First-principles data

1. CoPbH3 (No. 63), biaxially strained by +2.4% in the (010) plane: rVV10 DOS within ~0.2 eV of E_F 0.482 states/eV per atom, strain energy 5.739 meV atom⁻¹, ⟨σ_∥⟩ (tension positive) 3.120 GPa
2. Sr2HfNbO6 (No. 87): DFT (PBEsol) DOS within ~0.2 eV of E_F 0.240 states/eV per atom
3. Sc3CoBC3 (Cm): DFT (PBE) DOS within ~0.2 eV of E_F 0.459 states/eV per atom
4. TaSiCSn (Pmm2): DFT (PBE) DOS within ~0.2 eV of E_F 0.618 states/eV per atom